[DFT-PBEsol] Sn2Sc6N (space group #225): lowest optical-branch frequency at the BZ center (negative for an imaginary mode) = 104.4 cm-1, λ = 0.441, electronic mean free path ℓ at room temperature = 2.706 nm
[DFT-PBEsol] Co5Pd (space group P-3m1), at 15 GPa: lowest optical-branch frequency at the BZ center (negative for an imaginary mode) = 79.39 cm-1